Calculated properties

[rev-vdW-DF2] pristine Si(100) in the p(2×2) asymmetric-dimer structure, band of the Hf-N stretch of N bonded to two C and Hf (mixed with the rock of CH3 bonded to C; skeletal bend at N bonded to two C and Hf; 2 modes per cell) at the reacting site after the step Hf(NEtMe)4 → Hf(NEtMe)3* + NEtMe*, in-plane cell area of 1.2 nm² (remark: the product may have lower forms): mean length of the bonds involved in the stretch = 2.012 Å
[r²SCAN+rVV10] amorphous SiO2 with 4.1 OH/nm², band of the Si-O stretch of OH bonded to Si (mixed with the motion of the slab's own bonds; one mode per cell) at the reacting site after the step O-H* + SiPh(OMe)3 → O-SiPh(OMe)2* + MeOH, in-plane cell area of 1.5 nm² (remark: one small patch, and a learned potential made the glass; the product may have lower forms): mean length of the bonds involved in the stretch = 1.607 Å, Cartesian interatomic force constant along the bond = 29.8 eV/Å², relative contribution of the named vibration to the band = 69 %